Calculated properties

Ni-Au-Sn compound Ni<sub>5</sub>AuSn<sub>6</sub> (space group No. 148), -0.75% biaxial strain in the (0001) plane; r2SCAN+SOC; density of states within about 0.4 eV of the Fermi energy: 0.455 states/eV per atom
In4Bi3Se (space group I-42m); r²SCAN; formation energy per atom: -0.15 eV/atom
CdPb<sub>2</sub>S<sub>3</sub> (cadmium lead sulfide) (space group No. 71); PET-OMat-S (machine-learned potential); formation energy per atom: -0.52 eV/atom
Zn<sub>2</sub>GaNO<sub>2</sub> (space group No. 36); PBEsol; computed minimum direct energy gap: 1.086 eV